DFT results

With PBEsol ΔSCF on r2SCAN+rVV10 geometries, we obtain for a surface Zr atom (bonded to 6 O and H; 1.3 Å below the adsorbate-free surface's top heavy atom) beside intact adsorbed SiH2I2 on hydroxyl-covered monoclinic ZrO2(-111) with a bridging OH density of 4.5 × 10¹⁴ cm⁻² (adsorbed at a surface density of 0.75 × 10¹⁴ per cm²) (remark: its lab check passed, but had no case like this; its calibration, in a metal, may not carry over; at best metastable, as a reacted form is lower; a bond of the surface opens; less sure for a transition metal in a compound) a BE(Zr 3d5/2) relative to E_vac of the surface prior to adsorption (single-line experimental calibration) of 185.91 eV.